When Co3PdTe8 (space group C2/m) is calculated with PBEsol, the ΔE_f is -0.28 eV atom⁻¹. We ran HSE06 on FeCo3Pt4Ni6 (space group Pm) (remark: doubtful: the cell isn't fully relaxed) and found that its atomic volume is 13.0 Å^3/atom. When Al3GaMn4 (space group Pmmm) (spins ferromagnetic) is calculated with r²SCAN+rVV10, the net magnetic moment μ is 1.36 μB per atom. When Ta2MoCo6Al3 (space group P4/mmm) is calculated with EAM (force field) (remark: doubtful: it relaxed to a cell whose proportions differ from the given one's by over 8%), the atomic volume is 13.8 Å^3/atom. When As2CdCoMgO8 (space group P1) is calculated with PBEsol, the largest atomic spin magnetic moment is 2.571 Bohr magnetons. When AlGeRh2Y (space group P4/nmm) is calculated with r²SCAN, the atomic volume is 17.5 Å^3/atom. We ran GFN1-xTB (tight binding) on Bi8Te3 (space group R-3m) (remark: without LO-TO splitting) and found that its top zone-centre optical mode is 173 cm-1. We ran r²SCAN on HgPb2SnTe4 (space group Cmmm) and found that its atomic volume is 32.7 Å^3/atom. We ran PBEsol on Fe7Ga3 (space group C2/m) (remark: without LO-TO splitting) and found that its top zone-centre optical mode is 295 cm-1. We ran r²SCAN on Y5ScGa2O2 (space group Amm2) and found that its lattice parameter a is 9.200 angstrom, its unit-cell edge length b is 3.616 angstrom, its c is 12.28 angstrom, its density is 5.372 g/cc, its average nearest-neighbor distance is 2.493 angstrom and its shortest Y–neighbor distance in the first coordination shell is 2.430 angstrom. We ran r²SCAN on K2NiF4-type barium orthostannate and found that its VRH shear modulus G is 55.93 GPa, its isotropic Young's modulus in the Voigt–Reuss–Hill (VRH) scheme is 143.5 GPa, its single-crystal elastic constant C11 is 197.5 GPa, its single-crystal elastic constant C12 is 56.51 GPa and its single-crystal elastic constant C13 is 71.17 GPa. When LaGdO3 (lanthanum gadolinium oxide) (space group P2/c) is calculated with r²SCAN, the largest atomic spin magnetic moment is 6.751 Bohr magnetons. We ran PET-OMat-S (machine-learned potential) on Hf5Ti2N3 (space group R-3m) and found that its single-crystal elastic constant C44 is 68.90 GPa, its Poisson's ratio ν_H in the Hill approximation is 0.260, its speed of sound (longitudinal, polycrystalline) is 4.880 km s⁻¹, its isotropic aggregate V_S is 2.780 km s⁻¹ and its θ_D from the mean sound velocity is 369.7 K. When w-aluminum nitride (+3% shear strain between [1-100] and [11-20]) is calculated with TM, the electron effective mass is 0.30 m_0. When D022 ZrAl3 (space group I4/mmm) is calculated with PBEsol, the K_0 is 108 GPa. We ran r²SCAN on AlNb3TiW3 (space group R3) (-0.75% uniaxial strain along [11-20]) and found that its c is 8.860 angstrom, its density is 11.34 g/cc, its average nearest-neighbor distance is 2.611 angstrom, its shortest Ti–neighbor distance in the first coordination shell is 2.828 angstrom, its d_max from Ti to its first coordination shell is 2.862 angstrom and its ⟨ε_⊥⟩ is 0.223 %.